Calculated properties

A (11-20) slab of Sn<sub>2</sub>AuSb in R-3m, rhombohedral (film 6.3 angstroms in thickness) was studied in r2SCAN meta-GGA, where its theoretical E<sub>gap</sub> equals 0.00 eV. Within r2SCAN meta-GGA, In<sub>3</sub>Ag<sub>7</sub> in C2/m, monoclinic is found to have a theoretical E<sub>gap</sub> of 0.00 eV. A (100) slab of Zn<sub>2</sub>HgTe<sub>3</sub> in I-4m2, tetragonal (film 4.4 angstroms in thickness) was studied in r2SCAN meta-GGA, where its theoretical E<sub>gap</sub> equals 1.89 eV. Within GGA-PBEsol, Sr6S5Se in C2/m is found to have a theoretical E<sub>gap</sub> of 2.26 eV. Ga<sub>3</sub>PdIr<sub>2</sub> in P4/mmm, tetragonal was studied in r2SCAN+D3(BJ)+SOC, where its theoretical E<sub>gap</sub> equals 0.00 eV. Within r2SCAN meta-GGA, the (110) surface of Ti2Ru3Al in P4/mmm (8.6 Å film) is found to have a theoretical E<sub>gap</sub> of 0.00 eV. GaGeSe in R-3m, rhombohedral was studied in HISS, where its theoretical E<sub>gap</sub> equals 1.40 eV. A (001) slab of Ag<sub>2</sub>PO<sub>4</sub> in Fddd, orthorhombic (film 14.8 angstroms in thickness) was studied in HSE06 hybrid DFT, where its theoretical E<sub>gap</sub> equals 0.00 eV. A (100) slab of Cd<sub>2</sub>MgSSe<sub>2</sub> in Cmc2<sub>1</sub>, orthorhombic (film 12.6 angstroms in thickness) was studied in HSE06 hybrid DFT, where its theoretical E<sub>gap</sub> equals 2.86 eV. Within GGA-PBEsol, a (010) slab of AuAgK<sub>2</sub>S<sub>2</sub> in C2/m, monoclinic (film 6.3 angstroms in thickness) is found to have a theoretical E<sub>gap</sub> of 2.15 eV. Rb<sub>3</sub>As<sub>2</sub> in C2/c, monoclinic was studied in HISS, where its theoretical E<sub>gap</sub> equals 0.00 eV. L12 Ag<sub>3</sub>Au in Pm-3m, cubic was studied in AM05, where its theoretical E<sub>gap</sub> equals 0.00 eV. Within evGW0@PBEsol, GaP in P4<sub>2</sub>/mnm, tetragonal is found to have a theoretical E<sub>gap</sub> of 1.89 eV. Experiment gives GaP (phase not stated) a band gap of 2.24 eV (indirect, approximate). A (110) slab of ZnMoZrHf in P4mm, tetragonal (film 4.8 angstroms in thickness) was studied in HSE06 hybrid DFT, where its theoretical E<sub>gap</sub> equals 0.00 eV. ordered Ba<sub>0.5</sub>Sr<sub>0.25</sub>Ca<sub>0.25</sub>S in P2/m, monoclinic was studied in HSE06 hybrid DFT, where its theoretical E<sub>gap</sub> equals 3.12 eV. Within HSE06 hybrid DFT, the (11-20) surface of MgYbGa4 in P-6m2 (6.5 Å film) is found to have a theoretical E<sub>gap</sub> of 0.00 eV. Within HSE06 hybrid DFT, Cd<sub>2</sub>AgCu<sub>3</sub>I<sub>8</sub> in C2, monoclinic is found to have a theoretical E<sub>gap</sub> of 2.68 eV. The (101) surface of Mg4GaSn in P4/mmm (15.2 Å film) was studied in GGA-PBEsol, where its theoretical E<sub>gap</sub> equals 0.00 eV. Within BEEF-vdW, SrTeO<sub>4</sub> in P2/c, monoclinic is found to have a theoretical E<sub>gap</sub> of 1.70 eV. Sn<sub>4</sub>As<sub>3</sub>S in Cmmm, orthorhombic was studied in GGA-PBEsol, where its theoretical E<sub>gap</sub> equals 0.00 eV. AlRaSiH in P3m1, trigonal was studied in SCAN0, where its theoretical E<sub>gap</sub> equals 2.00 eV. A (010) slab of HgCd<sub>2</sub>Te<sub>3</sub> in Imm2, orthorhombic (film 13.8 angstroms in thickness) was studied in GGA-PBEsol, where its theoretical E<sub>gap</sub> equals 0.80 eV. A (010) slab of cementite-type Cr<sub>3</sub>C (film 16.5 angstroms in thickness) was studied in r2SCAN meta-GGA, where its theoretical E<sub>gap</sub> equals 0.00 eV. Within r2SCAN+D3(BJ), Cs2NaAs in P63/mmc is found to have a theoretical E<sub>gap</sub> of 0.57 eV.